DFT results

Compound; Space group; Case; Theory; Remark; Result
MgPd2Cu; -; (110) film, about 11 Å thick, with Mn for the outermost Cu; vdW-DF; doubtful; spin polarization P close to the Fermi level -17.55 %
trigonal terbium(III) oxide; No. 164; (10-11) slab, 8.3 Å thick; DFT-PBEsol; -; "spin polarization P close to the Fermi level -92.65 %; max. atomic spin moment m_s 5.961 μB"